Calculated properties

gas-phase ion-pair formation e⁻ + Ni(CO)2(CNMe) → Ni(CO)2⁺ + CNMe⁻ (as loosely held pieces) + e⁻, CNMe: methyl isocyanide by B2GP-PLYP-D3(BJ)//ωB97X-D3(BJ) (remark: not checked against measurements; the double hybrid and the other functionals disagree) → thermochemical threshold at 0 K 11.10 eV
gas-phase dissociative electron attachment e⁻ + MgEt2 → MgEt⁻ + C2H5 by ωB97M-V//ωB97X-D3(BJ) (remark: not checked against measurements) → thermochemical threshold at 0 K 1.54 eV
the gas-phase dissociative ionization e⁻ + HfCl2(OMe) → HfCl(OMe)⁺ + Cl + 2 e⁻ by ωB97M-V//ωB97X-D3(BJ) (remark: not checked against measurements) → thermochemical threshold at 0 K 12.00 eV
dissociative electron attachment to gas-phase ZnH(vinyl) yielding ZnH⁻ and neutral C2H3 by PBE0-D3(BJ)//ωB97X-D3(BJ) (remark: not checked against measurements) → thermochemical threshold at 0 K 2.55 eV
Rh–S bond cleavage on electron attachment to gas-phase RhS giving S⁻ and neutral Rh by B2GP-PLYP-D3(BJ)//ωB97X-D3(BJ) (remark: not checked against measurements; a ground state's spin is unsure; an atom's spin-orbit lowering may be too small) → thermochemical threshold at 0 K 1.72 eV
electron-impact ion-pair formation from gas-phase SnH(NH2)3 giving Sn(NH2)3⁺ and H⁻ by r2SCAN-D4//ωB97X-D3(BJ) (remark: not checked against measurements; a structure keeps a stray imaginary mode) → thermochemical threshold at 0 K 8.85 eV
gas-phase reaction e + S(O)H2 → H2S + O⁺ + 2e by r2SCAN-D4//ωB97X-D3(BJ) (remark: not checked against measurements) → thermochemical threshold at 0 K 16.60 eV
gas-phase dissociative electron attachment e⁻ + GeH2(NMe3) → GeH(NMe3) + H⁻ by PBE0-D3(BJ)//ωB97X-D3(BJ) (remark: not checked against measurements) → thermochemical threshold at 0 K 2.31 eV